Computed values

Ca-Zn compound CaZn<sub>11</sub> (I4<sub>1</sub>/amd, No. 141), Mg<sub>Zn</sub> center (site 1 of 3), 1 in every 22 substituted; r2SCAN-L; density of states within about 0.4 eV of the Fermi energy: 0.205 states/eV per atom
lanthanum copper sulfide (LaCu<sub>3</sub>S<sub>3</sub>) (R-3, No. 148), Se<sub>S</sub> center, 1 in every 12 substituted; HISS; theoretical largest spacing between adjacent energy levels near the Fermi level: 2.495 eV; theoretical occupied-unoccupied gap: 2.495 eV
Rh2NiGa3 (P4/mmm), neutral Rh-on-Ni antisite, 24-atom cell; DFT (PBEsol); density of states within about 0.4 eV of the Fermi energy: 0.448 states/eV per atom
InAl<sub>4</sub>AsSb<sub>4</sub> (R3m, No. 160); HISS; theoretical minimum direct band gap: 0.821 eV; m<sub>h</sub>* (harmonic average over directions): 0.216 m_0